Calculated properties

compound & case & functional & remark & result \\
\hline
gaseous VPhCl3 & name: trichloro(phenyl)vanadium & B2GP-PLYP-D3(BJ)//ωB97X-D3(BJ) & not checked against measurements; spin-contaminated & anion vertical detachment energy 3.89 eV \\
gaseous MnCp(CO)2(CNMe) & name: dicarbonyl(cyclopentadienyl)(methyl isocyanide)manganese & PBE0-D3(BJ)//ωB97X-D3(BJ) & not checked against measurements; the ion is at best metastable & anion vertical detachment energy 1.09 eV \\
gaseous Si(CH2tBu)F3 & name: trifluoro(neopentyl)silane & CCSD(T)//ωB97X-D3(BJ) & not checked against measurements; the ion is at best metastable & anion vertical detachment energy 1.66 eV \\
gaseous PtMe3(NH2) & name: amidotrimethylplatinum & PBE0-D3(BJ)//ωB97X-D3(BJ) & not checked against measurements; lacks the spin-orbit correction & anion vertical detachment energy 3.09 eV \\
gaseous CuCl(PMe3) & name: chloro(trimethylphosphine)copper & CCSD(T)//ωB97X-D3(BJ) & not checked against measurements; the ion is at best metastable & anion vertical detachment energy 0.37 eV \\
gaseous Cu(nacnac)(CNMe) & name: (N,N'-dimethyl-2,4-pentanediiminato)(methyl isocyanide)copper & B2GP-PLYP-D3(BJ)//ωB97X-D3(BJ) & not checked against measurements; the ion is at best metastable & anion vertical detachment energy 0.35 eV \\
gaseous Ru(CO)3(NCMe) & name: (acetonitrile)tricarbonylruthenium & B2GP-PLYP-D3(BJ)//ωB97X-D3(BJ) & not checked against measurements & vertical detachment energy (VDE) of the structurally rearranged anion 1.90 eV \\